First-principles data

[DFT-r2SCAN] monoclinic NaAgTa2O6(110) surface [#12]: surface energy = 0.63 J/m²
[DFT-r2SCAN] orthorhombic Hf2ZrAlN(023) surface [#63]: surface energy = 2.14 J/m²
[DFT-r2SCAN] monoclinic Sc5Zr2B13(31-1) surface [#6]: surface energy = 2.27 J/m²
[DFT-r2SCAN] monoclinic Zn18Ga3Al20As19S20(010) surface [#8]: surface energy = 0.63 J/m²
[DFT-r2SCAN] orthorhombic RhSnCl5(210) surface [#19]: surface energy = 0.02 J/m²
[DFT-r2SCAN] tetragonal ordered HfRu2Sn0.5Ge0.5(111) surface [#123]: surface energy = 2.45 J/m²
[DFT-r2SCAN] MgTi4(PO4)6 [R-3], (01-12) surface (remark: may be polar): surface energy = 0.99 J/m²
[r²SCAN+rVV10] rhombohedral YInS2(0001) surface [#166] (remark: may be polar): surface energy = 0.72 J/m²
[DFT-r2SCAN] monoclinic lutetium dioxycarbonate(10-1) surface [#15]: surface energy = 1.19 J/m²
[DFT-r2SCAN] orthorhombic HfZr2O6(100) surface [#29]: surface energy = 1.61 J/m²
[r²SCAN+rVV10] orthorhombic ordered CdSn0.5Ge0.5N2(210) surface [#31]: surface energy = 1.55 J/m²
[DFT-r2SCAN] hexagonal Ca3SbN(10-10) surface [#194]: surface energy = 0.86 J/m²